Calculated properties

CHN5O3 (space group Cc) (-2.4% uniaxial strain along [001]) was studied in r2SCAN+rVV10 (remark: doubtful), where its electron effective mass m* equals 7.41 m_e.
Within DFT-r2SCAN, Y4Ir3Au (space group P4/mmm) (+3% uniaxial strain along [100]) is found to have a cell volume per atom of 20.8 Å^3/atom.